Relaxed structures from a DFT study of Mo3Al (Pm-3n); Cr3Si-type structure, in shear on (001) along [010]

They can include metastable forms, forms that only their symmetry keeps from distorting, and reference structures, such as a clean host or a free molecule. Many lattices were held, and may come from another functional.

The crystal (Mo3Al), relaxed in r2SCAN with its shear strain held at 1.4% and its other strains free:
{"group": "Cccm", "cell": {"a": 6.946, "b": 7.044, "c": 4.945}, "sites": [["Al", "4e", 0.25, 0.25, 0], ["Mo", "4b", 0, 0.5, 0.25], ["Mo", "8l", 0.1252, 0.1248, 0.5]]}

The crystal (Mo3Al), relaxed in r2SCAN with its shear strain held at 3.5% and its other strains free:
{"group": "P2/m", "cell": {"a": 4.946, "b": 4.945, "c": 4.951, "beta": 92.0}, "sites": [["Al", "1a", 0, 0, 0], ["Al", "1h", 0.5, 0.5, 0.5], ["Mo", "2k", 0, 0.25, 0.5], ["Mo", "2m", 0.4988, 0, 0.7501], ["Mo", "2n", 0.2501, 0.5, 0.9988]]}

The crystal (Mo3Al), relaxed in r2SCAN with its shear strain held at 7% and its other strains free:
{"group": "P2/m", "cell": {"a": 4.949, "b": 4.944, "c": 4.966, "beta": 94.0}, "sites": [["Al", "1a", 0, 0, 0], ["Al", "1h", 0.5, 0.5, 0.5], ["Mo", "2k", 0, 0.2499, 0.5], ["Mo", "2m", 0.4974, 0, 0.7503], ["Mo", "2n", 0.2503, 0.5, 0.9975]]}

The crystal (Mo3Al), relaxed in r2SCAN with its shear strain held at 10.5% and its other strains free:
{"group": "P2/m", "cell": {"a": 4.953, "b": 4.942, "c": 4.991, "beta": 95.97}, "sites": [["Al", "1a", 0, 0, 0], ["Al", "1h", 0.5, 0.5, 0.5], ["Mo", "2k", 0, 0.2498, 0.5], ["Mo", "2m", 0.4963, 0, 0.7506], ["Mo", "2n", 0.2508, 0.5, 0.9964]]}

The crystal (Mo3Al), relaxed in r2SCAN with its shear strain held at 14% and its other strains free:
{"group": "P2/m", "cell": {"a": 4.959, "b": 4.939, "c": 5.025, "beta": 97.92}, "sites": [["Al", "1a", 0, 0, 0], ["Al", "1h", 0.5, 0.5, 0.5], ["Mo", "2k", 0, 0.2497, 0.5], ["Mo", "2m", 0.4951, 0, 0.7511], ["Mo", "2n", 0.2513, 0.5, 0.9953]]}

The crystal (Mo3Al), relaxed in r2SCAN with its shear strain held at 17.5% and its other strains free:
{"group": "P2/m", "cell": {"a": 4.969, "b": 4.935, "c": 5.069, "beta": 99.83}, "sites": [["Al", "1a", 0, 0, 0], ["Al", "1h", 0.5, 0.5, 0.5], ["Mo", "2k", 0, 0.2496, 0.5], ["Mo", "2m", 0.4938, 0, 0.7517], ["Mo", "2n", 0.252, 0.5, 0.994]]}

The crystal (Mo3Al), relaxed in r2SCAN with its shear strain held at 21% and its other strains free:
{"group": "P2/m", "cell": {"a": 4.981, "b": 4.929, "c": 5.122, "beta": 101.7}, "sites": [["Al", "1a", 0, 0, 0], ["Al", "1h", 0.5, 0.5, 0.5], ["Mo", "2k", 0, 0.2496, 0.5], ["Mo", "2m", 0.4924, 0, 0.7526], ["Mo", "2n", 0.253, 0.5, 0.9926]]}

The crystal (Mo3Al), relaxed in r2SCAN with its shear strain held at 24.5% and its other strains free:
{"group": "P2/m", "cell": {"a": 4.996, "b": 4.923, "c": 5.183, "beta": 103.52}, "sites": [["Al", "1a", 0, 0, 0], ["Al", "1h", 0.5, 0.5, 0.5], ["Mo", "2k", 0, 0.2496, 0.5], ["Mo", "2m", 0.4911, 0, 0.7536], ["Mo", "2n", 0.2541, 0.5, 0.9909]]}

The crystal (Mo3Al), relaxed in r2SCAN with its shear strain held at 28% and its other strains free:
{"group": "P2/m", "cell": {"a": 5.013, "b": 4.916, "c": 5.253, "beta": 105.28}, "sites": [["Al", "1a", 0, 0, 0], ["Al", "1h", 0.5, 0.5, 0.5], ["Mo", "2k", 0, 0.2497, 0.5], ["Mo", "2m", 0.4899, 0, 0.7547], ["Mo", "2n", 0.2551, 0.5, 0.9891]]}

The crystal (Mo3Al), relaxed in r2SCAN with its shear strain held at 35% and its other strains free:
{"group": "P2/m", "cell": {"a": 5.052, "b": 4.886, "c": 5.426, "beta": 108.6}, "sites": [["Al", "1a", 0, 0, 0], ["Al", "1h", 0.5, 0.5, 0.5], ["Mo", "2k", 0, 0.2525, 0.5], ["Mo", "2m", 0.4879, 0, 0.7559], ["Mo", "2n", 0.2557, 0.5, 0.9873]]}

The crystal (Mo3Al), relaxed in r2SCAN with its shear strain held at 38.5% and its other strains free:
{"group": "P2/m", "cell": {"a": 5.072, "b": 4.87, "c": 5.524, "beta": 110.16}, "sites": [["Al", "1a", 0, 0, 0], ["Al", "1h", 0.5, 0.5, 0.5], ["Mo", "2k", 0, 0.2552, 0.5], ["Mo", "2m", 0.4863, 0, 0.7563], ["Mo", "2n", 0.256, 0.5, 0.9874]]}

The crystal (Mo3Al), relaxed in r2SCAN with its shear strain held at 31.5% and its other strains free:
{"group": "P2/m", "cell": {"a": 5.032, "b": 4.902, "c": 5.335, "beta": 106.98}, "sites": [["Al", "1a", 0, 0, 0], ["Al", "1h", 0.5, 0.5, 0.5], ["Mo", "2k", 0, 0.251, 0.5], ["Mo", "2m", 0.489, 0, 0.7555], ["Mo", "2n", 0.2554, 0.5, 0.9881]]}

The crystal (Mo3Al), relaxed in PBEsol with its shear strain held at 1.4% and its other strains free:
{"group": "Cccm", "cell": {"a": 6.912, "b": 7.009, "c": 4.921}, "sites": [["Al", "4e", 0.25, 0.25, 0], ["Mo", "4b", 0, 0.5, 0.25], ["Mo", "8l", 0.1252, 0.1248, 0.5]]}

The crystal (Mo3Al), relaxed in PBEsol with its shear strain held at 3.5% and its other strains free:
{"group": "P2/m", "cell": {"a": 4.922, "b": 4.921, "c": 4.926, "beta": 92.0}, "sites": [["Al", "1a", 0, 0, 0], ["Al", "1h", 0.5, 0.5, 0.5], ["Mo", "2k", 0, 0.25, 0.5], ["Mo", "2m", 0.4987, 0, 0.75], ["Mo", "2n", 0.2501, 0.5, 0.9987]]}

The crystal (Mo3Al), relaxed in PBEsol with its shear strain held at 7% and its other strains free:
{"group": "P2/m", "cell": {"a": 4.925, "b": 4.92, "c": 4.941, "beta": 94.0}, "sites": [["Al", "1a", 0, 0, 0], ["Al", "1h", 0.5, 0.5, 0.5], ["Mo", "2k", 0, 0.2499, 0.5], ["Mo", "2m", 0.4974, 0, 0.7502], ["Mo", "2n", 0.2503, 0.5, 0.9975]]}

The crystal (Mo3Al), relaxed in PBEsol with its shear strain held at 10.5% and its other strains free:
{"group": "P2/m", "cell": {"a": 4.929, "b": 4.918, "c": 4.965, "beta": 95.97}, "sites": [["Al", "1a", 0, 0, 0], ["Al", "1h", 0.5, 0.5, 0.5], ["Mo", "2k", 0, 0.2499, 0.5], ["Mo", "2m", 0.4962, 0, 0.7505], ["Mo", "2n", 0.2506, 0.5, 0.9963]]}

The crystal (Mo3Al), relaxed in PBEsol with its shear strain held at 14% and its other strains free:
{"group": "P2/m", "cell": {"a": 4.936, "b": 4.915, "c": 5.0, "beta": 97.92}, "sites": [["Al", "1a", 0, 0, 0], ["Al", "1h", 0.5, 0.5, 0.5], ["Mo", "2k", 0, 0.2497, 0.5], ["Mo", "2m", 0.495, 0, 0.7509], ["Mo", "2n", 0.2511, 0.5, 0.9951]]}

The crystal (Mo3Al), relaxed in PBEsol with its shear strain held at 17.5% and its other strains free:
{"group": "P2/m", "cell": {"a": 4.945, "b": 4.909, "c": 5.043, "beta": 99.83}, "sites": [["Al", "1a", 0, 0, 0], ["Al", "1h", 0.5, 0.5, 0.5], ["Mo", "2k", 0, 0.2496, 0.5], ["Mo", "2m", 0.4937, 0, 0.7515], ["Mo", "2n", 0.2518, 0.5, 0.9939]]}

The crystal (Mo3Al), relaxed in PBEsol with its shear strain held at 21% and its other strains free:
{"group": "P2/m", "cell": {"a": 4.958, "b": 4.903, "c": 5.096, "beta": 101.7}, "sites": [["Al", "1a", 0, 0, 0], ["Al", "1h", 0.5, 0.5, 0.5], ["Mo", "2k", 0, 0.2496, 0.5], ["Mo", "2m", 0.4924, 0, 0.7523], ["Mo", "2n", 0.2527, 0.5, 0.9925]]}

The crystal (Mo3Al), relaxed in PBEsol with its shear strain held at 24.5% and its other strains free:
{"group": "P2/m", "cell": {"a": 4.972, "b": 4.897, "c": 5.157, "beta": 103.52}, "sites": [["Al", "1a", 0, 0, 0], ["Al", "1h", 0.5, 0.5, 0.5], ["Mo", "2k", 0, 0.2495, 0.5], ["Mo", "2m", 0.4911, 0, 0.7533], ["Mo", "2n", 0.2537, 0.5, 0.9908]]}

The crystal (Mo3Al), relaxed in PBEsol with its shear strain held at 28% and its other strains free:
{"group": "P2/m", "cell": {"a": 4.989, "b": 4.888, "c": 5.228, "beta": 105.28}, "sites": [["Al", "1a", 0, 0, 0], ["Al", "1h", 0.5, 0.5, 0.5], ["Mo", "2k", 0, 0.2496, 0.5], ["Mo", "2m", 0.4898, 0, 0.7543], ["Mo", "2n", 0.2545, 0.5, 0.989]]}

The crystal (Mo3Al), relaxed in PBEsol with its shear strain held at 35% and its other strains free:
{"group": "P2/m", "cell": {"a": 5.03, "b": 4.855, "c": 5.4, "beta": 108.6}, "sites": [["Al", "1a", 0, 0, 0], ["Al", "1h", 0.5, 0.5, 0.5], ["Mo", "2k", 0, 0.2511, 0.5], ["Mo", "2m", 0.4879, 0, 0.7556], ["Mo", "2n", 0.2551, 0.5, 0.9862]]}

The crystal (Mo3Al), relaxed in PBEsol with its shear strain held at 38.5% and its other strains free:
{"group": "P2/m", "cell": {"a": 5.049, "b": 4.839, "c": 5.498, "beta": 110.16}, "sites": [["Al", "1a", 0, 0, 0], ["Al", "1h", 0.5, 0.5, 0.5], ["Mo", "2k", 0, 0.2526, 0.5], ["Mo", "2m", 0.4859, 0, 0.7559], ["Mo", "2n", 0.2553, 0.5, 0.9856]]}

The crystal (Mo3Al), relaxed in PBEsol with its shear strain held at 31.5% and its other strains free:
{"group": "P2/m", "cell": {"a": 5.008, "b": 4.872, "c": 5.31, "beta": 106.97}, "sites": [["Al", "1a", 0, 0, 0], ["Al", "1h", 0.5, 0.5, 0.5], ["Mo", "2k", 0, 0.2505, 0.5], ["Mo", "2m", 0.4888, 0, 0.7549], ["Mo", "2n", 0.2548, 0.5, 0.9878]]}

The crystal (Mo3Al), relaxed in RPBE with its shear strain held at 1.4% and its other strains free:
{"group": "Cccm", "cell": {"a": 7.01, "b": 7.108, "c": 4.991}, "sites": [["Al", "4e", 0.25, 0.25, 0], ["Mo", "4b", 0, 0.5, 0.25], ["Mo", "8l", 0.1253, 0.1247, 0.5]]}

The crystal (Mo3Al), relaxed in RPBE with its shear strain held at 3.5% and its other strains free:
{"group": "P2/m", "cell": {"a": 4.992, "b": 4.991, "c": 4.996, "beta": 92.0}, "sites": [["Al", "1a", 0, 0, 0], ["Al", "1h", 0.5, 0.5, 0.5], ["Mo", "2k", 0, 0.25, 0.5], ["Mo", "2m", 0.4987, 0, 0.7501], ["Mo", "2n", 0.2501, 0.5, 0.9987]]}

The crystal (Mo3Al), relaxed in RPBE with its shear strain held at 7% and its other strains free:
{"group": "P2/m", "cell": {"a": 4.995, "b": 4.99, "c": 5.012, "beta": 94.0}, "sites": [["Al", "1a", 0, 0, 0], ["Al", "1h", 0.5, 0.5, 0.5], ["Mo", "2k", 0, 0.2499, 0.5], ["Mo", "2m", 0.4973, 0, 0.7502], ["Mo", "2n", 0.2503, 0.5, 0.9973]]}

The crystal (Mo3Al), relaxed in RPBE with its shear strain held at 10.5% and its other strains free:
{"group": "P2/m", "cell": {"a": 4.999, "b": 4.988, "c": 5.037, "beta": 95.97}, "sites": [["Al", "1a", 0, 0, 0], ["Al", "1h", 0.5, 0.5, 0.5], ["Mo", "2k", 0, 0.2498, 0.5], ["Mo", "2m", 0.4961, 0, 0.7506], ["Mo", "2n", 0.2507, 0.5, 0.9961]]}

The crystal (Mo3Al), relaxed in RPBE with its shear strain held at 14% and its other strains free:
{"group": "P2/m", "cell": {"a": 5.006, "b": 4.984, "c": 5.072, "beta": 97.92}, "sites": [["Al", "1a", 0, 0, 0], ["Al", "1h", 0.5, 0.5, 0.5], ["Mo", "2k", 0, 0.2497, 0.5], ["Mo", "2m", 0.4947, 0, 0.7511], ["Mo", "2n", 0.2513, 0.5, 0.9949]]}

The crystal (Mo3Al), relaxed in RPBE with its shear strain held at 17.5% and its other strains free:
{"group": "P2/m", "cell": {"a": 5.016, "b": 4.979, "c": 5.117, "beta": 99.83}, "sites": [["Al", "1a", 0, 0, 0], ["Al", "1h", 0.5, 0.5, 0.5], ["Mo", "2k", 0, 0.2496, 0.5], ["Mo", "2m", 0.4933, 0, 0.7517], ["Mo", "2n", 0.2521, 0.5, 0.9935]]}

The crystal (Mo3Al), relaxed in RPBE with its shear strain held at 21% and its other strains free:
{"group": "P2/m", "cell": {"a": 5.029, "b": 4.973, "c": 5.171, "beta": 101.69}, "sites": [["Al", "1a", 0, 0, 0], ["Al", "1h", 0.5, 0.5, 0.5], ["Mo", "2k", 0, 0.2496, 0.5], ["Mo", "2m", 0.4919, 0, 0.7526], ["Mo", "2n", 0.253, 0.5, 0.9919]]}

The crystal (Mo3Al), relaxed in RPBE with its shear strain held at 24.5% and its other strains free:
{"group": "P2/m", "cell": {"a": 5.045, "b": 4.967, "c": 5.234, "beta": 103.51}, "sites": [["Al", "1a", 0, 0, 0], ["Al", "1h", 0.5, 0.5, 0.5], ["Mo", "2k", 0, 0.2496, 0.5], ["Mo", "2m", 0.4905, 0, 0.7538], ["Mo", "2n", 0.2542, 0.5, 0.99]]}

The crystal (Mo3Al), relaxed in RPBE with its shear strain held at 28% and its other strains free:
{"group": "P2/m", "cell": {"a": 5.063, "b": 4.959, "c": 5.306, "beta": 105.27}, "sites": [["Al", "1a", 0, 0, 0], ["Al", "1h", 0.5, 0.5, 0.5], ["Mo", "2k", 0, 0.2497, 0.5], ["Mo", "2m", 0.4891, 0, 0.7549], ["Mo", "2n", 0.2553, 0.5, 0.988]]}

The crystal (Mo3Al), relaxed in RPBE with its shear strain held at 35% and its other strains free:
{"group": "P2/m", "cell": {"a": 5.103, "b": 4.926, "c": 5.486, "beta": 108.57}, "sites": [["Al", "1a", 0, 0, 0], ["Al", "1h", 0.5, 0.5, 0.5], ["Mo", "2k", 0, 0.2522, 0.5], ["Mo", "2m", 0.4869, 0, 0.7563], ["Mo", "2n", 0.2559, 0.5, 0.9859]]}

The crystal (Mo3Al), relaxed in RPBE with its shear strain held at 38.5% and its other strains free:
{"group": "P2/m", "cell": {"a": 5.123, "b": 4.909, "c": 5.588, "beta": 110.11}, "sites": [["Al", "1a", 0, 0, 0], ["Al", "1h", 0.5, 0.5, 0.5], ["Mo", "2k", 0, 0.2543, 0.5], ["Mo", "2m", 0.4852, 0, 0.757], ["Mo", "2n", 0.2564, 0.5, 0.9853]]}

The crystal (Mo3Al), relaxed in RPBE with its shear strain held at 31.5% and its other strains free:
{"group": "P2/m", "cell": {"a": 5.082, "b": 4.943, "c": 5.392, "beta": 106.95}, "sites": [["Al", "1a", 0, 0, 0], ["Al", "1h", 0.5, 0.5, 0.5], ["Mo", "2k", 0, 0.2509, 0.5], ["Mo", "2m", 0.4881, 0, 0.7556], ["Mo", "2n", 0.2556, 0.5, 0.9869]]}
